First-principles data

Calculations on Hf3Ta2WN6 (P-6) with PBE yield a density of states within about 0.4 eV of the Fermi level of 0.229 states/eV per atom.